First-principles data

Q: What does DFT (PBEsol) give for rutile tin dioxide ((001) in-plane biaxial strain of +0.75%)?
A: The directionally averaged hole effective mass (harmonic mean) is 1.413 mₑ, the G_VRH is 87.30 GPa, the isotropic Young's modulus in the Voigt–Reuss–Hill (VRH) scheme is 225.8 GPa, the second-order elastic constant C11 is 219.0 GPa and the second-order elastic constant C12 is 148.6 GPa.
In experiments on unstrained SnO2 (P42/mnm), the shear modulus is 101.7 GPa and the Young's modulus is 236 GPa (298 K). In experiments on unstrained SnO2 (cassiterite (rutile structure), P42/mnm), the C11 is 261.7 GPa (298 K) and the C12 is 177.2 GPa (298 K).

Task: estimate the AM05 result for antifluorite sodium telluride (under an applied pressure of 4 GPa) (remark: doubtful).
Answer: directionally averaged hole effective mass (harmonic mean) 0.626 mₑ